a single Ni adatom at a B step (with a triangular microfacet) of Cu(111); transition-state theory on RPBE with r2SCAN+rVV10's prefactor (remark: the same calculation in r2SCAN+rVV10 missed its lab check on barriers); interlayer mass-transport rate per path, hopping mechanism, downward, at 25 °C 350 s⁻¹; interlayer mass-transport rate per path, hopping mechanism, downward, at 100 °C 33000 s⁻¹; interlayer mass-transport rate per path, hopping mechanism, downward, at 250 °C 5.9e+06 s⁻¹; interlayer mass-transport rate per path, hopping mechanism, downward, at 400 °C 1e+08 s⁻¹
single Co adatom at a close-packed step of Ir(100); transition-state theory on RPBE with r2SCAN+rVV10's prefactor (remark: the same calculation in r2SCAN+rVV10 missed its lab check on barriers); interlayer mass-transport rate per path, hopping mechanism, downward, at 25 °C 1.8e-05 s⁻¹; interlayer mass-transport rate per path, hopping mechanism, downward, at 100 °C 0.057 s⁻¹; interlayer mass-transport rate per path, hopping mechanism, downward, at 250 °C 540 s⁻¹; interlayer mass-transport rate per path, hopping mechanism, downward, at 400 °C 88000 s⁻¹
single Hf adatom at a close-packed step of W(110); transition-state theory on r2SCAN+rVV10 (remark: this method missed its lab check on barriers; the program warned about an electronic state; the slab's magnetism may be an artefact); interlayer mass-transport rate per path, hopping mechanism, downward, at 25 °C 2.6e-19 s⁻¹; interlayer mass-transport rate per path, hopping mechanism, downward, at 100 °C 4.2e-13 s⁻¹; interlayer mass-transport rate per path, hopping mechanism, downward, at 250 °C 5e-06 s⁻¹; interlayer mass-transport rate per path, hopping mechanism, downward, at 400 °C 0.042 s⁻¹
lone Bi adatom at a square-microfaceted A step on Pt(111); transition-state theory on RPBE with PBEsol's prefactor (remark: the same calculation in r2SCAN+rVV10 missed its lab check on barriers); interlayer mass-transport rate per path, hopping mechanism, downward, at 25 °C 5600 s⁻¹; interlayer mass-transport rate per path, hopping mechanism, downward, at 100 °C 280000 s⁻¹; interlayer mass-transport rate per path, hopping mechanism, downward, at 250 °C 2.4e+07 s⁻¹; interlayer mass-transport rate per path, hopping mechanism, downward, at 400 °C 2.8e+08 s⁻¹